DFT results

According to GGA-PBEsol, LiThNSe [R-3m] (+4.5% [11-20]/[1-100] shear strain) has a lowest optical phonon frequency at Γ (imaginary shown as negative) of 81.79 1/cm.
According to HISS, Sn2Si2CGe3 [Pmm2] has a lowest optical phonon frequency at Γ (imaginary shown as negative) of 62.95 1/cm.
According to r²SCAN, In2AlAs2P [Cm] has a lowest optical phonon frequency at Γ (imaginary shown as negative) of 63.32 1/cm, a Tr(κL)/3 at 300 K of 20.21 W/(m·K) and a Tr(κL)/3 at 300 K with zero isotopic mass variance of 20.25 W/(m·K).
According to GGA-PBEsol, Pt2Pd2Zn [Immm] has a lowest optical phonon frequency at Γ (imaginary shown as negative) of 57.09 1/cm.
According to GGA-PBEsol, Ba2CN2Br2 [C2/m] has a lowest optical phonon frequency at Γ (imaginary shown as negative) of 61.02 1/cm, a relative permittivity εr (electronic contribution, averaged over directions) of 3.503 and a zero-frequency electronic refractive index (directional average) of 1.872.
At the HSE level, YGaSi2 [P4/mmm] shows a lowest optical phonon frequency at Γ (imaginary shown as negative) of -118.0 1/cm.
According to optB88-vdW, ZrSnO4 [Cmmm] (pressurized to 8 GPa) has a lowest optical phonon frequency at Γ (imaginary shown as negative) of 68.08 1/cm.
According to GGA-PBEsol, barium metatantalate [P-31m] (+1.5% (11-20) biaxial strain) has a lowest optical phonon frequency at Γ (imaginary shown as negative) of 21.56 1/cm, a relative permittivity εr (electronic contribution, averaged over directions) of 3.978 and a zero-frequency electronic refractive index (directional average) of 1.995.
According to HSE06+D3, XeF2 [I4/mmm] (at 4 GPa) has a lowest optical phonon frequency at Γ (imaginary shown as negative) of 160.9 1/cm.
According to PET-OMAD-S+D3(BJ) (machine-learned potential), ordered Sn0.5Ge0.5Se2 [C2/m] (remark: doubtful: it relaxed to a cell whose proportions differ from the given one's by over 8%) has a lowest optical phonon frequency at Γ (imaginary shown as negative) of 61.45 1/cm.
According to PET-OMAD-S+D3(BJ) (machine-learned potential), HfSiC2 [P63mc] has a lowest optical phonon frequency at Γ (imaginary shown as negative) of 48.03 1/cm.
According to PET-OMat-S+D3(BJ) (machine-learned potential), Ga2SSeTe [Cm] has a lowest optical phonon frequency at Γ (imaginary shown as negative) of 39.94 1/cm, a Tr(κL)/3 at 300 K of 4.979 W/(m·K) and a Tr(κL)/3 at 300 K with zero isotopic mass variance of 5.111 W/(m·K).
According to HSE, MnAgZnIn [P4mm] (-1.5% uniaxial strain parallel to [110]) (remark: doubtful: it relaxed to a cell whose proportions differ from the given one's by over 8%) has a lowest optical phonon frequency at Γ (imaginary shown as negative) of 66.59 1/cm.
According to HISS, AlHf2Ti [P4/mmm] (constrained to the HgHf2Ti lattice) has a lowest optical phonon frequency at Γ (imaginary shown as negative) of 90.08 1/cm.
According to GGA-PBEsol, ScHfCuZn [P4mm] has a lowest optical phonon frequency at Γ (imaginary shown as negative) of 114.0 1/cm.
At the PET-OMat-S (machine-learned potential) level, GeSiCSn [R3m] shows a lowest optical phonon frequency at Γ (imaginary shown as negative) of 90.13 1/cm.
According to r²SCAN, Sr3PdAs4 [Immm] (-1.2% (001) biaxial strain) has a lowest optical phonon frequency at Γ (imaginary shown as negative) of 51.80 1/cm.
At the DFT-LDA level, MgYPt2 [Fm-3m] shows a lowest optical phonon frequency at Γ (imaginary shown as negative) of 74.04 1/cm.
According to HSE06+D3, Cu2TeI6 [R-3] has a lowest optical phonon frequency at Γ (imaginary shown as negative) of 32.68 1/cm.
At the EAM (force field) level, Ti2W [I4/mmm] shows a lowest optical phonon frequency at Γ (imaginary shown as negative) of 180.7 1/cm.
According to HSE, Ga3AlPSb3 [Amm2] has a lowest optical phonon frequency at Γ (imaginary shown as negative) of 49.18 1/cm.
According to rigid-ion Morse (force field), Ca3Sc4O9 [R3] has a lowest optical phonon frequency at Γ (imaginary shown as negative) of 142.2 1/cm.
At the SevenNet-l3i5+D3(BJ) (machine-learned potential) level, Na2TeF6 [P-31m] shows a lowest optical phonon frequency at Γ (imaginary shown as negative) of -30.12 1/cm.
At the PET-OMAD-S (machine-learned potential) level, ZnTl2Se4 [P-42m] shows a lowest optical phonon frequency at Γ (imaginary shown as negative) of 38.49 1/cm, a Tr(κL)/3 at 300 K of 2.992 W/(m·K), a lattice thermal conductivity κ⊥ (normal to c) at 300 K of 2.997 W/(m·K), a lattice contribution to the c-axis thermal conductivity at 300 K of 2.982 W/(m·K) and a Tr(κL)/3 at 300 K with zero isotopic mass variance of 3.028 W/(m·K).
At the MACE-MPA-0 (machine-learned potential) level, CaLa2SiO6 [R-3] shows a lowest optical phonon frequency at Γ (imaginary shown as negative) of 89.85 1/cm.
At the PET-OMat-S (machine-learned potential) level, PdNiGa [P4/nmm] shows a lowest optical phonon frequency at Γ (imaginary shown as negative) of 76.25 1/cm.
At the r²SCAN level, Mn2GaB6 [R-3m] shows a lowest optical phonon frequency at Γ (imaginary shown as negative) of 118.2 1/cm.
According to r2SCAN+D3(BJ), LaFBr2 [P6_3/mmc] (-0.75% uniaxial strain parallel to [11-20]) has a lowest optical phonon frequency at Γ (imaginary shown as negative) of 17.33 1/cm.
According to r2SCAN+D3(BJ), RbK2ScCl6 [R-3] (+1.5% uniaxial strain parallel to [11-20]) has a lowest optical phonon frequency at Γ (imaginary shown as negative) of 59.75 1/cm, a relative permittivity εr (electronic contribution, averaged over directions) of 2.483 and a zero-frequency electronic refractive index (directional average) of 1.576.
At the HISS level, Nb2PtAl3 [Cmmm] shows a lowest optical phonon frequency at Γ (imaginary shown as negative) of 67.91 1/cm.
At the MACE-MPA-0 (machine-learned potential) level, TiPt5 [Cmmm] shows a lowest optical phonon frequency at Γ (imaginary shown as negative) of 85.06 1/cm.
According to r²SCAN, Ba2Cu [I4/mmm] has a lowest optical phonon frequency at Γ (imaginary shown as negative) of 48.09 1/cm.